DFT results

At the optB88-vdW//rev-vdW-DF2 level, Al(CH$_{3}$CH(CH$_{2}$)CH$_{3}$)2Cp/RuAl(110) (Al/Ru termination) (remark: the same calculation in rev-vdW-DF2 missed its lab check; an adsorbate's ring lies on the surface, and has nearly left its metal) shows an energy of formation from gaseous Al(CH$_{3}$CH(CH$_{2}$)CH$_{3}$)2Cp of -3.24 eV and a formation energy with Al(s), CH$_{4}$(g) and H$_{2}$(g) as reference states of 7.42 eV.
At the RPBE//rev-vdW-DF2 level, Hf(CH3O)(MeCp)(CH3) adsorbed on Si-terminated HfSi(210) (axes b < c < a) (remark: the same calculation in rev-vdW-DF2 missed its lab check) shows an energy of formation from Hf(s), CH$_{4}$(g), H$_{2}$O(g) and H$_{2}$(g) of 6.28 eV.
At the optB88-vdW//rev-vdW-DF2 level, SiCl adsorbed on Ni-terminated δ-Ni2Si(100) (axes b < a < c) precovered with 9.6 SiCl per nm² (1.05 nm² cell) (remark: the same calculation in rev-vdW-DF2 missed its lab check on clean surfaces; the surface itself rearranges; the layer rearranges into a higher form than its reference, and a lower one may exist; an adsorbed state may be short-lived) shows an energy of formation from SiH$_{4}$(g), HCl(g) and H$_{2}$(g) of 1.26 eV and a shift in adsorption energy vs. the clean surface (positive if weaker) of 2.92 eV.
At the r²SCAN+rVV10//rev-vdW-DF2 level, adsorbed CHOH on chd-precovered (1.2 nm⁻²) Ru(10-15) (1.69 nm² cell, chd: 1,3-cyclohexadiene) (remark: the same calculation in rev-vdW-DF2 missed its lab check on clean surfaces) shows an energy of formation from CH$_{4}$(g), H$_{2}$O(g) and H$_{2}$(g) of 0.88 eV.
At the RPBE//rev-vdW-DF2 level, N(CH3)2 adsorbed on Co/Si-terminated CoSi(100) precovered with 12.8 Si per nm² (1.17 nm² cell) (remark: the same calculation in rev-vdW-DF2 missed its lab check on clean surfaces) shows an energy of formation from CH$_{4}$(g), NH$_{3}$(g) and H$_{2}$(g) of 2.03 eV and a shift in adsorption energy vs. the clean surface (positive if weaker) of 0.10 eV.
According to r²SCAN+rVV10//rev-vdW-DF2, H* on Al/Rh-terminated RhAl(110) bearing 11.9 H* per nm² (periodic surface cell of 1.01 square nanometres) (remark: the same calculation in rev-vdW-DF2 missed its lab check on clean surfaces) has a reaction energy of formation from gaseous H$_{2}$ of -0.24 eV and a shift in adsorption energy vs. the clean surface (positive if weaker) of 0.36 eV.
At the HISS level, interstitial H near the interface of Al2O3 on cation-terminated In0.5Ga0.5As(001) (0.4 Å into the amorphous Al2O3 from interface 1, the upper cation-terminated (001) face of In0.5Ga0.5As against Al2O3, bonded to 1 O at charge +1, bonded to 1 In at charge -1, Fermi level at the VBM of In0.5Ga0.5As, against H2 molecules) (remark: one site in one model; the H stays a proton, with its electrons on the stack's own atoms; a charge may be bound only by the small cell; not checked against measurements) shows a formation energy of the 0 charge state of 0.87 eV.
According to DFT-HSE06, an O vacancy in amorphous In-Sn oxide (In:Sn = 5:1) (mean over 4 sites with 3 In + 1 Sn around the O site, Fermi level at the conduction band minimum, against ½O2) (remark: a learned potential made the glass; not checked against measurements; some of its traps are shallow in r2SCAN, and may ionise in a larger cell; at some sites another trap is over 1 eV lower) has an energy required to form the defect in charge state 0 of 3.48 eV.
At the r²SCAN+rVV10 level, interstitial H near the h-BN/monolayer WSe$_{2}$ interface (3.3 Å into the h-BN from interface 2, bonded to 1 N at charge +1, bonded to 2 B at charge -1, Fermi level at the VBM of monolayer WSe2, against H2 molecules) (remark: one site in one model; includes a wider rearrangement of the stack; not converged with the cell's size; not checked against measurements) shows a formation energy of the +1 charge state of 0.68 eV, a formation energy of the 0 charge state of 2.55 eV and a formation energy of the -1 charge state of 3.05 eV.
According to RPBE//rev-vdW-DF2, SiH2I adsorbed on Si-terminated Mo3Si(110) precovered with 8.9 Si per nm² (1.35 nm² cell) (remark: the same calculation in rev-vdW-DF2 missed its lab check on clean surfaces) has an energy of formation from SiH$_{4}$(g), HI(g) and H$_{2}$(g) of -0.78 eV.
According to RPBE//rev-vdW-DF2, SiH3SiHSiH3 adsorbed on Si-terminated C54-TiSi2(111) precovered with 4.4 CH3CH(CH3)O per nm² (1.36 nm² cell) (remark: the same calculation in rev-vdW-DF2 missed its lab check on clean surfaces; the surface itself rearranges; an adsorbed state may be short-lived; the layer has a lower arrangement that the search missed; the search may have missed a lower arrangement of the layer) has a formation energy relative to SiH$_{4}$(g) and H$_{2}$(g) of 3.42 eV and a shift in adsorption energy vs. the clean surface (positive if weaker) of 3.17 eV.
At the optB88-vdW//rev-vdW-DF2 level, O adatom on Ir(211) precovered with 1.8 CH$_{2}$CHCH$_{2}$ per nm² (periodic surface cell of 1.09 square nanometres) (remark: the same calculation in rev-vdW-DF2 missed its lab check on clean surfaces) shows a formation energy relative to H$_{2}$O(g) and H$_{2}$(g) of -0.17 eV and a shift in adsorption energy vs. the clean surface (positive if weaker) of 0.09 eV.
According to r²SCAN+rVV10//rev-vdW-DF2, Al(dmap)I adsorbed on Al/Cu-terminated η2-CuAl(001) (axes b < c < a) (dmap: 1-dimethylamino-2-propoxide) (remark: the same calculation in rev-vdW-DF2 missed its lab check) has a formation energy, reference states Al(s), CH$_{4}$(g), H$_{2}$O(g), NH$_{3}$(g), HI(g) and H$_{2}$(g) of 0.44 eV.
According to r²SCAN+rVV10//rev-vdW-DF2, SiH$_{3}$SiHSiH$_{3}$ on the Si-terminated CoSi$_{2}$(111) surface with a precoverage of 3.4 EtCp per nm² (periodic surface cell of 1.49 square nanometres) (remark: the same calculation in rev-vdW-DF2 missed its lab check on clean surfaces; an adsorbate has partly split; the layer has a lower arrangement that the search missed) has a formation energy relative to SiH$_{4}$(g) and H$_{2}$(g) of 0.42 eV.
According to RPBE//rev-vdW-DF2, NH$_{2}$NH* on Mo(110) at an EtCp precoverage of 2.3 nm⁻² (periodic surface cell of 1.75 square nanometres) (remark: the same calculation in rev-vdW-DF2 missed its lab check on clean surfaces) has a formation energy relative to NH$_{3}$(g) and H$_{2}$(g) of 1.79 eV.
At the RPBE//rev-vdW-DF2 level, Ir(CO) adsorbed on the mixed aluminum/iridium-terminated (110) face of IrAl already covered with 6.8 Al(CH$_{3}$) species per square nanometer (periodic surface cell of 1.02 square nanometres) (remark: the same calculation in rev-vdW-DF2 missed its lab check on clean surfaces) shows an energy of formation from Ir(s), CH$_{4}$(g), H$_{2}$O(g) and H$_{2}$(g) of 0.38 eV and a shift in adsorption energy vs. the clean surface (positive if weaker) of -1.81 eV.
At the DFT-r2SCAN level, an extra oxygen atom in an interstitial position near the Al$_{2}$O$_{3}$/SiC(0001) boundary (4H polytype) (5.2 Å into the amorphous Al2O3 from interface 2, the C face, (000-1), of 4H-SiC against Al2O3, bonded to 2 Al at charge 0, bonded to 3 Al at charge -2, Fermi level at the VBM of 4H-SiC, against O2 molecules) (remark: one site in one model; not checked against measurements) shows a formation energy of the -1 charge state of 0.65 eV.
At the DFT-HSE06 level, a Si vacancy near the interface of a HfO$_{2}$/SiO$_{2}$ stack on Si(110) (4.4 Å into the Si from interface 4, the lower (110) face of Si against SiO2, at a site bonded to 4 Si, Fermi level at the VBM of Si, against Si) (remark: one site in one model; a nearby site is lower; a lower state of another sort isn't counted; a broken-symmetry spin state; not checked against measurements) shows a formation energy of the 0 charge state of 3.92 eV.
At the r²SCAN+rVV10//rev-vdW-DF2 level, SiH$_{3}$SiH$_{2}$ adsorbed on Ni/Si-terminated NiSi(111) precovered with 1.3 iPr-amd per nm² (1.54 nm² cell, iPr-amd: N,N'-diisopropylacetamidinate) (remark: the same calculation in rev-vdW-DF2 missed its lab check on clean surfaces) shows a formation energy relative to SiH$_{4}$(g) and H$_{2}$(g) of -1.26 eV.
According to DFT-HSE06, interstitial H near the interface of Si$_{3}$N$_{4}$ on the polar faces of GaN (5.0 Å on the Si$_{3}$N$_{4}$ side of interface 1 (Ga-face GaN(0001)/a-Si$_{3}$N$_{4}$), bonded to 1 N at charge +1 and 1 Si at charge -1, E$_{F}$ = VBM(GaN), reservoir: H$_{2}$ molecules) (remark: one site in one model; not checked against measurements) has a formation energy of the 0 charge state of 2.05 eV and a formation energy of the -1 charge state of 3.46 eV.
According to DFT-HSE06, O-site N near the a-SiO$_{2}$/a-InGaZnO$_{4}$ interface (1.3 Å into the amorphous InGaZnO4 from interface 1, at a site bonded to 1 Ga + 2 In, Fermi level at the VBM of amorphous InGaZnO4, against N2 molecules and O2 molecules) (remark: one site in one model; not converged with the cell's size; not checked against measurements) has a formation energy of the +1 charge state of 3.30 eV.
At the r²SCAN+rVV10//rev-vdW-DF2 level, SiH2Cl adsorbed on Si-terminated NbSi2(10-12) precovered with 16.3 F per nm² (1.53 nm² cell) (remark: the same calculation in rev-vdW-DF2 missed its lab check on clean surfaces; the surface itself rearranges; the layer rearranges into a higher form than its reference, and a lower one may exist; the layer has a lower arrangement that the search missed; may include a further rebuilding of the surface) shows an energy of formation from SiH$_{4}$(g), HCl(g) and H$_{2}$(g) of 0.01 eV and a shift in adsorption energy vs. the clean surface (positive if weaker) of 1.86 eV.
According to HISS, the SiO$_{2}$/4H-SiC(1-100) interface with one nearby Si atom replaced by C (0.3 Å into the 4H-SiC from interface 2, at a site bonded to 3 C + 1 O, Fermi level at the VBM of 4H-SiC, against graphite and Si) (remark: one site in one model; not checked against measurements) has a formation energy of the +1 charge state of 5.05 eV, a formation energy of the 0 charge state of 5.62 eV, a formation energy of the -1 charge state of 9.54 eV and a formation energy of the -2 charge state of 13.55 eV.
At the DFT-HSE06 level, O-site N near the a-Al$_{2}$O$_{3}$/a-InGaZn$_{4}$O$_{7}$ interface (0.3 Å into the amorphous Al2O3 from interface 1, at a site bonded to 1 Al + 1 Ga + 2 Zn, Fermi level at the VBM of amorphous InGaZn4O7, against N2 molecules and O2 molecules) (remark: one site in one model; not checked against measurements) shows a formation energy of the -1 charge state of 6.02 eV.